We ran HSE06 on a thin (10$\bar{1}$0)-oriented layer of Al$_{3}$CuNi$_{2}$Y$_{3}$ (roughly 12 angstroms thick, using the ordered phase's crystallographic axes, outermost yttrium atoms replaced by scandium) and found that its calculated band gap E$_{g}$ is 0.00 eV. We ran r²SCAN-L on $\mathrm{K_{Sr}}$ in alpha-Ta$_{2}$SrO$_{6}$ (site fraction 1/4) and found that its net spin magnetization integrated over the cell is 1 μB and its maximum local spin moment is 0.402 μB. When Mn$_{2}$TiO$_{6}$ (P$\bar{3}$1m) is calculated with r²SCAN (remark: not the ground state), the formation energy per atom is -2.43 eV per atom. We ran HSE12+SOC on the (110) AuRbC$_{2}$ surface (P4/mmm) (12.6 Å thin film) and found that its calculated band gap E$_{g}$ is 3.00 eV. When Nb substituting for Si in MgSiO3 post-perovskite (Cmcm) (1 in 12) is calculated with PBEsol, the net spin magnetization integrated over the cell is 1 μB. We ran HSEsol on CoLa$_{2}$Ba (R3m) and found that its calculated band gap E$_{g}$ is 0.00 eV. When a neutral Se-on-Te antisite (site 1 of 3) in Ga8Te3SeS4 (P1) (32-atom cell) is calculated with HSE06+D3(BJ), the calculated width of the largest electronic gap close to E$_{F}$ is 1.766 eV and the calculated energy gap between occupied and unoccupied states is 1.766 eV. We ran r²SCAN+SOC on the (10$\bar{1}$0) Bi$_{2}$AgPt surface (P$\bar{3}$m1) (7.7 Å thin film) and found that its work function is 4.27 eV. When a neutral La-on-Pt antisite (site 2 of 5) in La2Pt8P (Cm) (33-atom cell) is calculated with r²SCAN+SOC, the electronic DOS in a window of about ±0.4 eV centered on the Fermi energy is 0.486 states/eV per atom. We ran HSE06 on the (110) In$_{2}$SbTe surface (P4/mmm) (12.2 Å thin film) and found that its electronic DOS in a window of about ±0.2 eV centered on the Fermi energy is 0.255 states/eV per atom. When neutral $\mathrm{V_{Al}}$ in Al$_{2}$Au$_{4}$Mn (I4/mmm) (28-atom host supercell) is calculated with PBEsol+DMFT, the largest lasting magnetic moment of any d shell in the paramagnetic regime is 3.533 μB and the largest equal-time local magnetic moment of any d shell is 3.670 μB. We ran PET-MAD-S 1.6 (machine-learned potential) on $\mathrm{S_{As}}$ (site 2 of 2) in Ga$_{7}$PAs$_{2}$Sb$_{4}$ (Cm) (site fraction 1/6) and found that its ΔE$_{sub}$ is 0.19 eV. When DyTlSe2 (R-3m) is calculated with LDA, the magnetic moment per atom is 1.25 Bohr magnetons per atom. We ran PBEsol on PtLaGe$_{2}$ (Cmcm) and found that its Debye temperature Θ$_{D}$ from the average sound velocity is 268.2 K. When $\mathrm{In_{Cd}}$ (site 1 of 3) in ZnCd$_{3}$Se$_{4}$ (Pm) (site fraction 1/12) is calculated with r²SCAN, the a-axis length is 7.009 Å, the b-axis length is 4.246 Å, the unit-cell parameter c is 7.406 Å, the mean distance between the dopant and its 4 nearest neighbours is 2.645 Å and the relative change in volume per atom is 1.216 %. When the (100) CdPb$_{4}$Te$_{5}$ surface (C2/m) (3.9 Å thin film) is calculated with HSE06, the VBM depth below vacuum is 4.67 eV.